Simulation summary

cubic intermetallic Li3Pd(1 1 1) surface [Fm-3m, cubic], a half-occupied layer of Li termination above Li and Pd; r2SCAN meta-GGA; work function 2.93 eV